Computed values

AsSeI (P21/m)
functional: r²SCAN
calculated band gap: 1.33 eV

Cu₂ZnSiSTe₃ (Cm, monoclinic)
functional: HSE
a-axis length: 8.165 Å
b: 8.282 Å
c: 7.041 Å
ρ: 5.379 g/cm3
average nearest-neighbor distance: 2.376 Å
∠(a, c) of the conventional cell: 124.5 degrees

Sc2S (P4/nmm), +1.5% biaxial strain in the (100) plane
functional: r2SCAN-L
DOS within ~0.2 eV of EF: 0.786 states/eV per atom
elastic strain energy: 3.078 meV per atom
average in-plane stress (tensile positive): 1.774 GPa

Au₃Ag₂ (C2/m, monoclinic), pressure: 4 GPa
functional: r²SCAN
volume: 16.9 Å3/atom

Hg₃AsClI₂ (Pm, monoclinic)
functional: GGA-PBEsol
remark: doubtful: the gap is so narrow that the bands may be inverted
hole effective mass (harmonic mean over directions): 0.068 m_0

Pb₂HfNbO₆ (R3m, rhombohedral)
functional: HSE03
remark: doubtful: a missing or small moment may come from starting with too little spin, or none
DOS within ~0.2 eV of EF: 0.422 states/eV per atom

LiGeP (P3m1)
functional: vdW-DF3-opt1
enthalpy of formation: -0.32 eV/atom

NaLiAu₂Pb₂Te₄ (P2, monoclinic)
functional: N12
remark: doubtful: it includes the strain energy of another functional's geometry
alloy formation enthalpy from the P2/c parent compounds NaAuPbTe₂ and LiAuPbTe₂: 2.241 meV per atom

MgSnBi2 (I-42d)
functional: r²SCAN
volume: 37.6 Å3/atom

Ti₂SiGe (P2/m, monoclinic)
functional: PET-OMAD-S (machine-learned potential)
B0: 126 GPa

HfPbGe₂O₈ (Cmmm, orthorhombic)
functional: r²SCAN
remark: without LO-TO splitting
maximum zone-center phonon frequency (no LO-TO splitting): 801 1/cm

In4AlAs5 (I-4m2)
functional: GGA-PBEsol
volume: 27.0 Å3/atom

Mg₃Zn₂SeTe₄ (R3m, rhombohedral)
functional: PET-OMAD-S (machine-learned potential)
C44: 12.37 GPa
polycrystalline Poisson's ratio ν (Hill average): 0.337
polycrystalline longitudinal elastic wave velocity vl: 3.691 km s⁻¹
polycrystalline transverse sound velocity: 1.830 km s⁻¹
Debye temperature from elastic constants: 197.2 K

HfAu₄ (I4/m, tetragonal)
functional: HSE
remark: without LO-TO splitting
maximum zone-center phonon frequency (no LO-TO splitting): 139 1/cm

AgZn₂InSe₄ (I4̄2m, tetragonal)
functional: SevenNet-0 (machine-learned potential)
B0: 48 GPa

SnGe5Se5Te (P3m1)
functional: GGA-PBEsol
C33: 55.14 GPa
C44: 31.14 GPa
polycrystalline Poisson's ratio ν (Hill average): 0.253
polycrystalline longitudinal elastic wave velocity vl: 3.758 km s⁻¹
polycrystalline transverse sound velocity: 2.160 km s⁻¹
Debye temperature from elastic constants: 250.3 K